Calculated properties

O vacancy with added 2 H near the interface of La-doped HfO2/SiO2 on Si(001), depth 0.2 Å in the amorphous HfO2, from interface 2 (the first interface between SiO2 and HfO2) / TASK (remark: one site in one model; one charge is only metastable; the passivant doesn't stay bonded at the defect; its depth differs with its charge; the same calculation in HSE06 missed its lab check) / transition level above valence band of Si (+4/+3): 1.37 eV / transition level above valence band of Si (+4/+2): -0.26 eV / transition level above valence band of Si (+3/+2): -1.89 eV
O vacancy near the interface in ZrO2/SiO2/Si(001), 0.8 Å into amorphous SiO2 from interface 3 (second SiO2/ZrO2 interface), site bonded to 1 Si and 2 Zr / r2SCAN meta-GGA (remark: one site in one model; a metastable level in HSE06; not converged with the cell's size; the same calculation in HSE06 missed its lab check) / transition level above valence band of Si (+2/+1): 0.10 eV
interstitial oxygen near the HfO2/Si(001) heterointerface, 7.1 Å into the amorphous HfO2 from interface 2, the lower (001) face of Si against HfO2, bonded to 2 Hf + 1 O at charge 0, bonded to 3 Hf at charge -2 / r2SCAN meta-GGA (remark: one site in one model; one charge is only metastable; includes a wider rearrangement of the stack; not converged with the cell's size; its depth differs with its charge; the same calculation in HSE06 missed its lab check) / transition level above valence band of Si (0/-2): -1.45 eV
an O vacancy near the interface of Si4O5N2 on Si(001), 4.8 Å into the amorphous Si4O5N2 from interface 2, at a site bonded to 2 Si / HISS (remark: one site in one model; one charge is only metastable; the carrier is trapped on other atoms nearby; its rebonding leaves an atom further out short of a bond; the same calculation in HSE06 missed its lab check) / transition level above valence band of Si (+1/0): -0.42 eV
near-interface Si vacancy in Al2O3/Si(001), 4.6 Å into the Si from interface 2, the lower (001) face of Si against Al2O3, at a site bonded to 4 Si / r2SCAN meta-GGA (remark: one site in one model; a metastable level in HSE06; a nearby site is lower; a lower state of another sort isn't counted; not converged with the cell's size; the same calculation in HSE06 missed its lab check) / transition level above valence band of Si (0/-2): 0.55 eV
N on O's site near the interface of SiO2 on Si(001), site in the amorphous SiO2 film, 0.5 Å off interface 2, CN = 2 (Si) / HISS (remark: one site in one model; one charge is only metastable; includes a wider rearrangement of the stack; the same calculation in HSE06 missed its lab check) / transition level above valence band of Si (+1/0): -0.64 eV
N dangling bond (backed by two Si) with Se in place of the N near the interface of Si2N2O on Si(001), depth in a-Si2N2O = 0.4 Å, relative to interface 1 / HSE06 hybrid DFT (remark: one site in one model; one charge is only metastable; a nearby site is lower; a lower state of another sort isn't counted; this method missed its lab check) / transition level above valence band of Si (+2/+1): -0.09 eV / transition level above valence band of Si (+2/0): -0.15 eV
interstitial hydrogen near the Si3N4/Si(111) heterointerface, bonded to 1 Si (charge +1) or 1 Si (charge -1), 2.4 Å into Si from interface 2 / r2SCAN meta-GGA (remark: one site in one model; one charge is only metastable; the same calculation in HSE06 missed its lab check) / transition level above valence band of Si (+1/0): 1.34 eV / transition level above valence band of Si (+1/-1): 1.10 eV / transition level above valence band of Si (0/-1): 0.86 eV